Calculations on alpha-CF4 (C2/c) (at 1 GPa) with DFT (LDA) yield a computed lowest direct bandgap of 9.846 eV.

With DFT-PBEsol, we obtain for Zn4Sn2TeSe5 (C2/m) (remark: without LO-TO splitting) a highest optical phonon frequency at Γ of 173 cm^-1.